Calculated properties

an optimally tuned hybrid (PBE-based, with a spin-orbit correction) run on wurtzite-derived Zn2PN3 finished: computed excess of the least direct gap over the band gap, by the optimally tuned hybrid = 0.80 eV
an optimally tuned hybrid (PBE-based, with a spin-orbit correction) run on paralaurionite (lead hydroxide chloride) finished: computed excess of the least direct gap over the band gap, by the optimally tuned hybrid = 0.01 eV
an optimally tuned hybrid (PBE-based, with a spin-orbit correction) run on Cu2AlBSe4 (I-4, tetragonal) finished: computed excess of the least direct gap over the band gap, by the optimally tuned hybrid = 0.00 eV
an optimally tuned hybrid (PBE-based, with a spin-orbit correction) run on CaAg2Se2 (P-3m1, trigonal) finished: computed excess of the least direct gap over the band gap, by the optimally tuned hybrid = 0.00 eV
an optimally tuned hybrid (PBE-based, with a spin-orbit correction) run on PbAl2O(BO3)2 (R32, rhombohedral) finished: computed excess of the least direct gap over the band gap, by the optimally tuned hybrid = 0.16 eV
an optimally tuned hybrid (PBE-based, with a spin-orbit correction) run on BeSiAsP (Cc, monoclinic) finished: computed excess of the least direct gap over the band gap, by the optimally tuned hybrid = 0.00 eV
an optimally tuned hybrid (PBE-based, with a spin-orbit correction) run on Ba2Si5N8 (Pmn21, orthorhombic) finished: computed excess of the least direct gap over the band gap, by the optimally tuned hybrid = 0.00 eV
an optimally tuned hybrid (PBE-based, with a spin-orbit correction) run on RbCaZrF7 (Cmcm, orthorhombic) finished: computed excess of the least direct gap over the band gap, by the optimally tuned hybrid = 0.00 eV
an optimally tuned hybrid (PBE-based, with a spin-orbit correction) run on chalcopyrite cadmium silicon arsenide finished: computed excess of the least direct gap over the band gap, by the optimally tuned hybrid = 0.00 eV